Simulation summary

r2SCAN+rVV10 predicts that the reaction Si-Si + NH3 → Si-NH2 + H-Si of one molecule with one Si-Si bond in a-SiC:H (42 at.% H, Si40C44H60) (at one 2.31 Å bond picked as typical, with the attacked Si bonded to 1 H, 2 C and 1 Si, and the leaving Si to 2 C and 2 Si at angles of 103°, 113° and 114° to the bond, in the product) (remark: the glass is a bond-switching model) has a Si(attacked)–Si(leaving) distance of 3.41 Å, a distance of the molecule's nitrogen atom from the attacked silicon atom of 1.70 Å, a N(molecule)–H(transferred) distance of 2.72 Å and an interatomic distance between the departing Si and the migrating H of 1.46 Å.
r2SCAN+rVV10 predicts that the reaction Si-Si + NH3 → Si-NH2 + H-Si of one molecule with one Si-Si bond in H12Si108 model of a-Si:H with 10% H (at one 2.49 Å bond picked for a low transition state, with the attacked Si bonded to 4 Si, and the leaving Si to 4 Si at angles of 82°, 111° and 132° to the bond, with the molecule beside it, before it reacts) (remark: a learned potential made the glass) has a Si(attacked)–Si(leaving) distance of 2.51 Å, a distance of the molecule's nitrogen atom from the attacked silicon atom of 3.48 Å, a N(molecule)–H(transferred) distance of 1.02 Å and an interatomic distance between the departing Si and the migrating H of 3.96 Å.
r2SCAN+rVV10 predicts that the reaction Si-Si + HF → Si-F + H-Si of one molecule with one Si-Si bond in a-SiOₓ (x = 1.75, Si40O70 model) (at one 2.32 Å bond picked as typical, with the attacked Si bonded to 3 O and 1 Si, and the leaving Si to 3 O and 1 Si at angles of 104°, 114° and 115° to the bond, with the molecule beside it, before it reacts) (remark: the glass is a bond-switching model) has a Si(attacked)–Si(leaving) distance of 2.32 Å, a distance of the molecule's fluorine atom from the attacked silicon atom of 3.57 Å, a F(molecule)–H(transferred) distance of 0.95 Å and an interatomic distance between the departing Si and the migrating H of 4.67 Å.
r2SCAN+rVV10 predicts that the reaction Si-Si + H2O → Si-OH + H-Si of one molecule with one Si-Si bond in a-SiOₓ (x = 1.5, Si44O66 model) (at one 2.41 Å bond picked for a low transition state, with the attacked Si bonded to 2 O and 2 Si, and the leaving Si to 4 Si at angles of 97°, 118° and 121° to the bond, in the product) (remark: the glass is a bond-switching model) has a Si(attacked)–Si(leaving) distance of 3.32 Å, a distance of the molecule's oxygen atom from the attacked silicon atom of 1.65 Å, an O(molecule)–H(transferred) distance of 2.29 Å and an interatomic distance between the departing Si and the migrating H of 1.49 Å.